DFT results

crystal; space group; case; functional; remark; calculated E_gap [eV]; expt.
orthorhombic MoWO6; Pmc21; +1.5% (001) biaxial strain; HSE06@PBE; -; 3.20; -
Ag2ZnSnS4; Pmn21; -; PBEsol; -; 0.25; -
tetragonal NbZrCN; P4/mmm; +1.2% (001) biaxial strain; PBEsol; -; 0.00; -
Ba2HgGa2O6; R-3m; -; HSE06@PBE; -; 2.15; -
PtZrS4; -; nanosheet, +1.6% uniaxial strain along the shortest lattice vector, other dimensions fixed; PBE; -; 0.84; -
B3 AlP; -; -; PBE+D3(BJ); -; 1.57; band gap 2.45 eV (zincblende, 298 K, indirect)
hexagonal YAgO2; P63/mmc; -1% (11-20) biaxial strain; HSE06@PBE; -; 4.00; -
cubic CdAg2Au; Fm-3m; -; PBEsol; -; 0.00; -
B1 BaO; -; -; GW (G0W0@PBE); -; 3.24; band gap 4.2 eV (single crystal)
NaLa2FeO6; R-3; -; PBEsol; doubtful; 0.72; -
rhombohedral SnSb2Se2Te2; R-3m; +0.8% (0001) biaxial strain; SCAN; -; 0.00; -
rhombohedral SnLi8O6; R-3; at a pressure of 9 GPa; PBEsol; -; 4.58; -
TaRuZn2; Fm-3m; -; PBEsol; -; 0.00; -
tetragonal ZrHfN2; P4/mmm; -; LDA; -; 0.00; -
Sb4S3Se3; -; nanosheet; LDA; -; 0.95; -
monoclinic Co2RhRu; Cm; -; PBE; -; 0.00; -
LaTe3; -; nanosheet; revPBE; -; 0.00; -
trigonal WNbS2Se2; P3m1; +1% (0001) biaxial strain; optB88-vdW; -; 0.00; -
trigonal In6P3As2Sb; P3m1; -; PBEsol; -; 0.00; -
rhombohedral SnZn2SiO6; R3; sheared by +3.38% between the [0001] and [1-100] axes; GW (G0W0@PBEsol); -; 3.48; -
wurtzite GaAs; P63mc; -; HSE06; -; 1.38; GaAs (F-43m): band gap 1.4 eV (300 K)
Ti2N2ClBr; -; sheet; LDA; -; 0.83; -
monoclinic ZrHf2S6; C2/m; -4.5% (001) biaxial strain; PBE0@PBE; -; 1.90; -
rhombohedral WRuN2; R-3m; -; r2SCAN; -; 0.00; -
monoclinic Sn3S4Se2; Cm; -1.5% (001) biaxial strain; PBE+D3(BJ); -; 0.81; -
GeSi2; Cm; +0.75% uniaxial strain along [001]; LDA; -; 0.39; -
tetragonal NbAlSr3O7; I4mm; -; PBE; doubtful: the gap is so narrow that the bands may be crossed or inverted; 0.13; -
rhombohedral GaInPAs; R3m; -; LDA (VWN); -; 0.00; -
SnSi4C5; P3m1; -; HSE06; -; 1.47; -
tetragonal Si3Sn; P-4m2; -; HSE06+SOC; -; 0.67; -
hexagonal Ni3Ti3GeSi2; P-62m; at a pressure of 12 GPa; PW91; -; 0.00; -
cubic ZrO2; Fm-3m; -; PBE; -; 3.32; band gap 5.8 eV (cubic fluorite, indirect)